Calculations on CsInH4 (space group F-43m) with DFT (LDA) yield a formation enthalpy of -0.16 eV/atom.
With PBEsol+D3(BJ), we obtain for CsLi5Bi2 (space group P3m1) a formation enthalpy of -0.50 eV/atom.